Zn2CaBaSi2 (P-3m1, #164), lattice parameters set to BaCaZn2Ge2 values; HSE06 hybrid DFT; density of states within about 0.2 eV of the Fermi level: 0.098 states/eV per atom
zinc-blende SiGe; HSE06 hybrid DFT; volume: 21.3 Å³/atom
AgPdHf2 (Fm-3m, #225); optB86b-vdW; density of states within about 0.2 eV of the Fermi level: 1.102 states/eV per atom; mean Fermi velocity: 3.770 10⁵ m/s
AlInBP3 (Pmn21, #31); DFT (PBEsol); formation energy: -0.20 eV/atom
4H hexagonal elemental silver, ε_biax = -2% in the (0001) plane; DFT-LDA (remark: without LO-TO splitting); highest zone-center phonon: 188 cm-1
TlCdF6 (P-1, #2); PET-MAD-S 1.6 (machine-learned potential) (remark: doubtful: it includes the strain energy of another functional's geometry); formation energy: -1.84 eV/atom
CuFeN (P4/nmm, #129); TPSS; magnetic moment: 0.95 μB/atom
Ru5TaSi4 (P4/mmm, #123); HSE06 hybrid DFT (remark: doubtful); lowest optical phonon at the zone centre (negative if imaginary): -51.78 cm⁻¹
Bi2BaO6 (P-31m, #162), lattice parameters set to SrBi2O6 values; SCAN0; calculated band gap: 3.73 eV [expt.: unstrained Bi2BaO6 (P-31m): optical gap = 2.6 eV (diffuse reflectance)]
Al6Ag2Fe3Mn (I4mm, #107); DFT (PBEsol); density of states within about 0.4 eV of the Fermi level: 0.710 states/eV per atom; spin polarisation near the Fermi level: -34.90 %; shear modulus (Hill average): 75.25 GPa; Young's modulus (Hill average): 192.5 GPa; highest zone-centre vibration of the computed cell: 393.3 cm⁻¹; largest spin moment on one atom: 2.115 μB
Hf2SrPb2O7 (I4/mmm, #139); DFT (PBEsol); calculated smallest direct gap: 2.551 eV
HgMg3Te4 (P-43m, #215), at p = 6 GPa; r2SCAN meta-GGA (remark: without LO-TO splitting); highest zone-center phonon: 310 cm-1
YZn2Sr (Fm-3m, #225); rMS-RPBEl; calculated band gap: 0.00 eV
CGe2Si5 (I-42m), +2.25% shear strain between [110] and [001]; GFN1-xTB (tight binding); lowest optical phonon at the zone centre (negative if imaginary): 134.8 cm⁻¹
MAX-phase GaTi2N; PBEsol+DMFT; largest lasting moment of a d shell in the paramagnet: 0.087 μB; largest instantaneous moment of a d shell: 1.547 μB; mass enhancement of the quasiparticles: 1.169
CaHOBr (P63mc, #186); HSE06+BSE; refractive index at 589 nm with excitons: 1.955
GeSi5C5Sn (P3m1, #156), ε_biax = +0.8% in the (0001) plane; DFT (PBEsol); density of states within about 0.4 eV of the Fermi level: 0.121 states/eV per atom; energy relative to the unstrained cell: 1.910 meV/atom; mean in-plane stress, positive in tension: 2.727 GPa
zinc-blende AlP (F-43m), +3% shear strain between [110] and [001]; DFT (PBEsol); energy relative to the unstrained cell: 3.432 meV/atom; shear stress: 1.791 GPa
Zn5Se3Te2 (R3m, #160); DFT-LDA; calculated band gap: 0.36 eV
Al2Ga2In3P7 (I-4m2, #119); DFT (PBEsol) (remark: doubtful); mean electronic relative permittivity: 10.19; long-wavelength refractive index (mean over directions): 3.192
HfMoSi4C6 (Pmm2); MACE-MPA-0 (machine-learned potential); volume: 11.6 Å³/atom
Zr2BaAs2 (I4/mmm, #139); HSE06 hybrid DFT; calculated band gap: 0.00 eV
Ag2BaGeSSe3 (P1, #1), ε_[100] = +2%, uniaxial; DFT (PBEsol); energy relative to the unstrained cell: 1.178 meV/atom; uniaxial stress, positive in tension: 0.767 GPa
GeSn3O4 (Amm2, #38); HSE06 hybrid DFT (remark: doubtful: it includes the strain energy of another functional's geometry); formation energy: -1.14 eV/atom
Cd3Se2S (Cmc21, #36); B3LYP (remark: doubtful: it includes the strain energy of another functional's geometry); energy of mixing from CdS and CdSe in the P63mc structure: 2.743 meV/atom
GaTlCu2Se4 (I-42m, #121); MACE-MPA-0+D3(BJ) (machine-learned potential); lowest optical phonon at the zone centre (negative if imaginary): 41.26 cm⁻¹
Al2Bi2BaO7 (R32, #155), ε_biax = +0.75% in the (0001) plane; DD-PBE0; calculated smallest direct gap: 5.907 eV
barium sulfite (P21/m, #11); DFT (PBEsol); shear modulus (Hill average): 28.48 GPa; Young's modulus (Hill average): 72.91 GPa; Poisson's ratio (Hill average): 0.280; longitudinal speed of sound in a polycrystal: 4.532 km/s; transverse speed of sound in a polycrystal: 2.506 km/s
Cu2InGaSe4 (I-4); DFT (PBEsol); elastic constant C44: 35.76 GPa; Poisson's ratio (Hill average): 0.328; longitudinal speed of sound in a polycrystal: 4.205 km/s; transverse speed of sound in a polycrystal: 2.129 km/s; elastic Debye temperature: 250.5 K
Y2MgGeN4 (I-42m, #121); HSE06 hybrid DFT; calculated smallest direct gap: 3.147 eV
Ru2LaGeP (I4mm, #107); MS-PBEl; calculated band gap: 0.00 eV
ScRbS2 (P63/mmc, #194); r2SCAN meta-GGA (remark: without LO-TO splitting); highest zone-center phonon: 369 cm-1